| formula | space group | functional | remark | result |
|---|---|---|---|---|
| hexagonal BaRu2Al9 | P6/mmm | r²SCAN | - | unscreened plasma frequency 3.63 eV; √⟨v_F²⟩ 4.99 ×10⁵ m/s; product of electrical resistivity ρ and carrier mean free path λ 20.1 ×10⁻¹⁶ Ω m²; lowest free-carrier plasma energy 3.07 eV; max. plasma freq. 4.56 eV; product of resistivity and electron mean free path along the most favourable axis 13.5 ×10⁻¹⁶ Ω m² |
| rhombohedral Sc4RhInGa2 | R-3m | r²SCAN | - | unscreened intraband plasma energy 3.64 eV; first (lowest) plasmon energy 13.38 eV; solar absorptance of an opaque sample 46 %; visible light transmission (VLT) through a 10 nm film 30 %; width of the photon-energy range with hyperbolic dispersion 0.00 eV; avg. Im ε_inter for λ from 800 to 2500 nm 30 |
| tetragonal V4MnIr5 | P4/mmm | r²SCAN | - | per-atom electron population of the occupied V(3d) states 3.8; mean energy of the filled vanadium 3d states measured from the Fermi level -2.19 eV; per-atom electron population of the occupied Mn(3d) states 5.5; mean energy of the filled manganese 3d states measured from the Fermi level -3.01 eV; per-atom electron population of the occupied Ir(5d) states 7.9; mean energy of the filled iridium 5d states measured from the Fermi level -3.49 eV |
| monoclinic La2PtZnIn | P21/m | r²SCAN | - | average volume per atom 26.1 Å³/atom |
| Co2RhIrSe8 | P2/m | r²SCAN | - | formation energy -0.38 eV atom⁻¹ |
| tetragonal Ba2Pt4GaGe3 | P-4m2 | r²SCAN | - | calculated band gap E_g 0.00 eV |
| RbPuBr3 | Pnma | r²SCAN+U | - | occupied Br 4p band center relative to the valence band maximum -4.98 eV |
| tetragonal Ba3Sc2O5F2 | I4/mmm | r²SCAN | - | energy spacing of the two uppermost valence bands 0.00 eV |
| Li4CuWO6 | C2 | r²SCAN | - | Cu spin moment magnitude (with SOC) 0.66 Bohr magnetons |
| cubic La21Fe8Sn7C12 | Fm-3m | r²SCAN | - | average Fe spin moment m_s (apportioned from the total) 1.44 Bohr magnetons |
| monoclinic Ca3MgN2 | C2/m | r²SCAN+rVV10 | - | ratio of absorption cross-section to particle volume for a small sphere suspended in water at wavelengths of 400 to 700 nm 13 μm²/μm³; ratio of absorption cross-section to particle volume for a small sphere suspended in water at wavelengths of 700 to 1350 nm 18 μm²/μm³ |
| TlPm(SeO4)2 | C2/m | r²SCAN | 4f levels left out | formation energy relative to the convex hull 0.0 meV/atom; mass per unit volume 4.67 g/cc; DFT+SOC formation energy -1.445 eV atom⁻¹ |
| orthorhombic MnFe3O5 | Cmcm | r²SCAN+U | - | shear modulus 64.0 GPa; Young's modulus 172 GPa; Poisson ratio 0.34; mass per unit volume 5.45 g/cc; hydrostatic bulk modulus 183 GPa; Ranganathan–Ostoja-Starzewski anisotropy index 0.86 |
| orthorhombic HgCd2Te2Se | Cmc21 | r²SCAN+rVV10 | - | shear modulus 13.1 GPa; Young's modulus 35.8 GPa; Poisson ratio 0.37; mass per unit volume 6.46 g/cc; hydrostatic bulk modulus 45.4 GPa; Ranganathan–Ostoja-Starzewski anisotropy index 0.30 |
| rhombohedral CaSb2Te4 | R-3m | r²SCAN+rVV10 | - | electron effective mass in the ab plane 0.17 mₑ; electron effective mass along c 0.69 mₑ |
| monoclinic C21H17AsO | P21 | r²SCAN+rVV10 | - | electron effective mass for density of states calculations 11 mₑ; effective density of states at the conduction band edge at 300 K 9.1e+20 cm⁻³; splitting between the lowest and second-lowest conduction bands 0.00 eV; effective mass (holes) 25 mₑ; m_dh* 12 mₑ; effective density of states in the valence band at 300 K 1.1e+21 cm⁻³ |
| tetragonal La2Co4Ge3P | P4mm | r²SCAN | - | per-atom electron population of the occupied La(5d) states 2.3; mean energy of the filled lanthanum 5d states measured from the Fermi level -2.84 eV; per-atom electron population of the occupied La(4f) states 0.2; mean energy of the filled lanthanum 4f states measured from the Fermi level -1.90 eV; per-atom electron population of the occupied Co(3d) states 7.9; mean energy of the filled cobalt 3d states measured from the Fermi level -1.81 eV |
| tetragonal AgZnIn4 | P4/mmm | r²SCAN | metallic, and in good metals electrons carry most of the heat | Pugh ratio (K/G) 2.91; speed of sound (longitudinal) 3.23 km s⁻¹; transverse sound velocity 1.57 km s⁻¹; mean sound velocity v_m 1.76 km s⁻¹; characteristic Debye temperature Θ 183 K; lower limit of lattice thermal conductivity 0.43 W/m·K |
| rhombohedral GdBiSe3 | R3m | r²SCAN+rVV10 shifted to the HSE06 gap | - | calculated optical absorption onset relative to E_g 0.11 eV; E_onset (direct absorption, α = 10/μm) 2.28 eV; coefficient of direct absorption for 589 nm light 5.6 per μm; photovoltaic efficiency limit of a 0.5 μm film from direct optical transitions 26.9 % |
| Ce6MnSi2S14 | P3 | r²SCAN | - | conduction-band effective mass 17.00 mₑ |
| hexagonal La5Sn3N | P63/mcm | r²SCAN | - | Fermi-level density of states 0.24 per eV per atom |
| orthorhombic BaCuPuSe3 | Cmcm | r²SCAN+rVV10 | - | electron effective mass for density of states calculations 6.2 mₑ; effective density of states at the conduction band edge at 300 K 3.9e+20 cm⁻³; splitting between the lowest CB and the next like-spin CB 0.02 eV; effective mass (holes) 0.87 mₑ; m_dh* 1.5 mₑ; effective density of states in the valence band at 300 K 4.8e+19 cm⁻³ |
| monoclinic CaVO3 | C2/c | r²SCAN+U | - | max. atomic-sphere spin moment m_s 0.75 Bohr magnetons; E(best non-AM order) − E(best AM order) -46 meV per magnetic atom |
| triclinic C12H12N2O3 | P-1 | r²SCAN+rVV10 | - | average Bader volume of C 9.6 Å^3; average Bader volume of H 5.8 Å^3; average Bader volume of O 16.6 Å^3; average Bader volume of N 10.3 Å^3 |